Computed values

Calculations on a surface Hf atom (bonded to 6 O, and to F of the adsorbate; 3.7 Å below the adsorbate-free surface's top heavy atom) beside intact adsorbed WF6 on amorphous HfO2 with 6.7 F per nm² (coverage 0.84 per nm²) with PBEsol ΔSCF on r2SCAN+rVV10 geometries (remark: its lab check passed, but had no case like this; one small patch, and a learned potential made the glass; the surface is metastable, as it has a lower form; a bond of the surface opens; less sure for a transition metal in a compound) yield a XPS chemical shift of Hf 4f7/2 from the substrate component of 0.34 eV.